DFT results

Mg1 Po1 (F-43m, #216) was studied in DFT-PBEsol, where its elastic constant C44 equals 13.37 GPa, its Poisson's ratio (Hill average) equals 0.361, its longitudinal speed of sound in a polycrystal equals 2.872 km/s, its transverse speed of sound in a polycrystal equals 1.338 km/s and its elastic Debye temperature equals 135.3 K.
Au1 Ta1 (P4/mmm, #123) was studied in PET-OMat-S (machine-learned potential), where its elastic constant C44 equals 119.7 GPa, its Poisson's ratio (Hill average) equals 0.335, its longitudinal speed of sound in a polycrystal equals 4.014 km/s, its transverse speed of sound in a polycrystal equals 2.001 km/s and its elastic Debye temperature equals 257.1 K.
Within SevenNet-0 (machine-learned potential), Mn3ZnGe2 (P6/mmm) is found to have an elastic constant C44 of 51.93 GPa, a Poisson's ratio (Hill average) of 0.298, a longitudinal speed of sound in a polycrystal of 4.075 km/s, a transverse speed of sound in a polycrystal of 2.185 km/s and an elastic Debye temperature of 295.1 K.
Within DFT-r2SCAN, Al1 Ir1 Mg1 Zr1 (F-43m, #216) is found to have an elastic constant C44 of 102.7 GPa, a Poisson's ratio (Hill average) of 0.305, a longitudinal speed of sound in a polycrystal of 5.366 km/s, a transverse speed of sound in a polycrystal of 2.843 km/s and an elastic Debye temperature of 371.4 K.
Within EAM (force field), Mg1 Pd5 (P-62m, #189) is found to have an elastic constant C44 of 27.96 GPa, a Poisson's ratio (Hill average) of 0.397, a longitudinal speed of sound in a polycrystal of 4.487 km/s, a transverse speed of sound in a polycrystal of 1.854 km/s and an elastic Debye temperature of 249.7 K.
Within Stillinger-Weber (force field), Cd5SeTe4 (I-4m2) is found to have an elastic constant C44 of 25.29 GPa, a Poisson's ratio (Hill average) of 0.292, a longitudinal speed of sound in a polycrystal of 3.538 km/s, a transverse speed of sound in a polycrystal of 1.917 km/s and an elastic Debye temperature of 199.2 K.
Within DFT-PBEsol, Ta5Mn4Ni (P4/mmm) is found to have an elastic constant C44 of 77.08 GPa, a Poisson's ratio (Hill average) of 0.343, a longitudinal speed of sound in a polycrystal of 5.103 km/s, a transverse speed of sound in a polycrystal of 2.493 km/s and an elastic Debye temperature of 346.6 K.
As2 Ca1 Cu2 Mg1 (P-3m1, #164) was studied in MACE-MPA-0 (machine-learned potential), where its elastic constant C44 equals 20.75 GPa, its Poisson's ratio (Hill average) equals 0.322, its longitudinal speed of sound in a polycrystal equals 4.259 km/s, its transverse speed of sound in a polycrystal equals 2.182 km/s and its elastic Debye temperature equals 275.1 K.
Within DFT-r2SCAN, Li1 O4 Rb1 W1 (P63, #173) (remark: doubtful: the cell is unstable against strain in DFT) is found to have an elastic constant C44 of 6.03 GPa, a Poisson's ratio (Hill average) of 0.342, a longitudinal speed of sound in a polycrystal of 2.980 km/s, a transverse speed of sound in a polycrystal of 1.460 km/s and an elastic Debye temperature of 185.7 K.
Within PET-OMAD-S+D3(BJ) (machine-learned potential), Bi1 Se3 Sn1 (R-3, #148) is found to have an elastic constant C44 of 19.75 GPa and a Poisson's ratio (Hill average) of 0.300.
MnPd2Ga (I4/mmm) was studied in MACE-MPA-0 (machine-learned potential), where its elastic constant C44 equals 76.79 GPa, its Poisson's ratio (Hill average) equals 0.361, its longitudinal speed of sound in a polycrystal equals 4.636 km/s, its transverse speed of sound in a polycrystal equals 2.163 km/s and its elastic Debye temperature equals 294.4 K.
Within DFT-r2SCAN, Cs2NbVS4 (P-6m2) is found to have an elastic constant C44 of 39.59 GPa, a Poisson's ratio (Hill average) of 0.234, a longitudinal speed of sound in a polycrystal of 5.087 km/s, a transverse speed of sound in a polycrystal of 2.996 km/s and an elastic Debye temperature of 352.6 K.
Ag1 V1 Zn6 (P4/mmm, #123) was studied in PET-MAD-S 1.6 (machine-learned potential) (remark: doubtful: it relaxed to a cell whose proportions differ from the given one's by over 8%), where its elastic constant C44 equals 45.94 GPa, its Poisson's ratio (Hill average) equals 0.349, its longitudinal speed of sound in a polycrystal equals 4.263 km/s, its transverse speed of sound in a polycrystal equals 2.052 km/s and its elastic Debye temperature equals 283.3 K.
Within MACE-MPA-0 (machine-learned potential), In3 P5 Sc2 (R-3m, #166) is found to have an elastic constant C44 of 26.29 GPa, a Poisson's ratio (Hill average) of 0.330, a longitudinal speed of sound in a polycrystal of 5.189 km/s, a transverse speed of sound in a polycrystal of 2.616 km/s and an elastic Debye temperature of 320.3 K.
Al1 Cd1 Mg6 (P4/mmm, #123) was studied in SevenNet-l3i5 (machine-learned potential), where its elastic constant C44 equals 7.95 GPa, its Poisson's ratio (Hill average) equals 0.399, its longitudinal speed of sound in a polycrystal equals 4.448 km/s, its transverse speed of sound in a polycrystal equals 1.827 km/s and its elastic Debye temperature equals 221.5 K.
Ag4 La1 Sr3 (R-3m, #166) was studied in PET-OMAD-S (machine-learned potential), where its elastic constant C44 equals 15.60 GPa, its Poisson's ratio (Hill average) equals 0.300, its longitudinal speed of sound in a polycrystal equals 3.070 km/s, its transverse speed of sound in a polycrystal equals 1.640 km/s and its elastic Debye temperature equals 179.8 K.